DFT results

Task: estimate the PET-OMAD-S (machine-learned potential) result for Ag2B2TeS2Se in #5 ((001) in-plane biaxial strain of +1.2%).
Answer: V/N 18.1 Å³/atom